Calculated properties

We ran r2SCAN+rVV10 with HSE06 band edges on Pm-3m PdCu3(110) on Cm AlGa3N4(010) [wurtzite (11-20)] (remark: this method failed a lab check: a barrier's change between two metals on one substrate) and found that its electron injection barrier is 1.63 eV and its hole injection barrier is 2.10 eV. When a cubic ZnS(110)/tetragonal Ba$_2$HfS$_4$(001) junction is calculated with r2SCAN+rVV10, the work of separation per unit area is 0.431 J/m^2, the shortest nearest-neighbour distance across the interface is 2.37 angstrom and the interfacial dipole shift is 1.61 eV. When trigonal Li$_2$CeN$_2$(0001) on top of rhombohedral Tl$_2$O(0001) is calculated with r2SCAN+rVV10 with HSE06 band edges, the band offset VBM(Li$_2$CeN$_2$) − VBM(Tl$_2$O) is 0.572 eV and the band offset CBM(Li$_2$CeN$_2$) − CBM(Tl$_2$O) is 2.29 eV. We ran r2SCAN+rVV10 with HSE06 band edges on cubic BaSe(100) on top of rhombohedral RbLuO$_2$(10-11) and found that its band offset VBM(BaSe) − VBM(RbLuO$_2$) is 1.39 eV and its band offset CBM(BaSe) − CBM(RbLuO$_2$) is -1.11 eV. We ran r2SCAN+rVV10 with HSE06 band edges on F-43m GaAs(110) on Pnma CaZrO3(010), fit 4 and found that its band offset VBM(GaAs) − VBM(CaZrO$_3$) is 3.55 eV and its band offset CBM(GaAs) − CBM(CaZrO$_3$) is -0.782 eV. We ran r2SCAN+rVV10 on a cubic PbTe(100)/rhombohedral TlSbTe$_2$(10-14) junction and found that its work of separation per unit area is 0.646 J/m^2, its shortest nearest-neighbour distance across the interface is 3.17 angstrom and its interfacial dipole shift is -0.0339 eV. When a cubic ZrRh$_3$(110)/cubic InAs(110) junction, coincidence cell 2 is calculated with r2SCAN+rVV10 (remark: this method failed a lab check: work of separation), the work of separation per unit area is 2.80 J/m^2. When LiGeS$_2$ in P-1, No. 2 is calculated with DFT (r2SCAN), the magnetic moment is 0.00 μB per atom. We ran r2SCAN+rVV10 with HSE06 band edges on the hexagonal C(0001)/tetragonal Ba$_4$Sb$_2$O(001) interface (remark: this method failed a lab check: a barrier's change between two metals on one substrate) and found that its electron injection barrier is 1.15 eV and its hole injection barrier is -0.195 eV. When FeCo2Sn3 in Pmma is calculated with DFT (r2SCAN), the volume is 17.5 Å3/atom. We ran r2SCAN with HSE06 band edges on a NbB$_2$/AlAs(110) stack (remark: this method failed a lab check: a barrier's change between two contacts on one III–V crystal; this method failed a lab check: a barrier's change between two nitrides or other such compounds on Si or Ge) and found that its electron injection barrier is 0.636 eV and its hole injection barrier is 1.36 eV. When P4/nmm InBi(001) on Fm-3m Cu(110), fit 2 is calculated with r2SCAN+rVV10, the work of separation per unit area is 1.53 J/m^2, the shortest nearest-neighbour distance across the interface is 2.64 angstrom and the contact potential difference (CPD) is -0.0354 eV. We ran r2SCAN+rVV10 on a fcc Al(111)/cubic Na$_2$S(111) junction (remark: this method failed a lab check: work of separation) and found that its work of separation per unit area is 0.385 J/m^2. We ran r2SCAN+rVV10 on a MAX-phase Ti$_2$AlN(0001)/hexagonal C(0001) junction and found that its work of separation per unit area is 2.33 J/m^2, its shortest nearest-neighbour distance across the interface is 2.16 angstrom and its contact potential difference (CPD) is 0.541 eV. When rhombohedral Ba$_3$W$_2$O$_9$(01-12) on top of orthorhombic Ta$_3$N$_5$(001) is calculated with r2SCAN+rVV10 with HSE06 band edges, the band offset VBM(Ba$_3$W$_2$O$_9$) − VBM(Ta$_3$N$_5$) is -2.40 eV and the band offset CBM(Ba$_3$W$_2$O$_9$) − CBM(Ta$_3$N$_5$) is 0.289 eV. We ran r2SCAN+rVV10 on P63/mmc WSe2(0001) on P63/mmc SrAgP(0001) and found that its work of separation per unit area is 0.613 J/m^2, its shortest nearest-neighbour distance across the interface is 3.08 angstrom and its interfacial dipole shift is 2.18 eV.